Calculated properties

* aqueous-phase Ge–N bond scission by F⁻ in the model cluster GeF3-NH2 for the oxidised surface of germanium nitride, 3 further explicit waters, etchant at 1 mol/L, associative path: LC-ωPBE-D3(BJ)/SMD//B3LYP-D4 (remark: this method missed its lab check; no saddle was found, so a constrained structure stands in for it) ΔG‡(TS1) vs. separated reactants (Ge–O formation, 25 °C) 32.8 kJ mol⁻¹
* second transition state for Al–N bond cleavage in AlF2(H2O)-NHAl(OH)2(H2O) (AlN cluster model) by HCl in aqueous solution, 3 further explicit waters, etchant at 1 mol/L, its parts already together, a path on which the metal first binds the new group; at this point: Al-N breaks: ωB97M-V/SMD//B3LYP-D4 WBI of the Al–N bond to the leaving group 0.11, intrinsic atomic orbital (IAO) charge on the Al center 1.44 e, IAO atomic charge on the departing N atom -1.07 e
* decomposition of HCOOH* to CHOH* + O* over Ir(211) in the presence of coadsorbed cyclopentadienyl (Cp) at 1.6 nm⁻², 1.82 nm² cell: optB88-vdW//rev-vdW-DF2 (remark: the same calculation in rev-vdW-DF2 missed its lab check on clean surfaces' barriers) activation energy (E_a) relative to the adsorbed reactant state 0.59 eV, reverse barrier height, E_b,rev, from products at infinite separation on the surface 1.22 eV
* reaction 4 TiCpCl3(g) + 2 SiH4(g) → TiSi2(s) + 3 TiCl4(g) + 26/3 C2H2(g) + 8/3 CH4(g): CCSD(T) with measured sublimation enthalpies and rev-vdW-DF2's formation energy of the solid enthalpy of reaction at 298 K 16.41 eV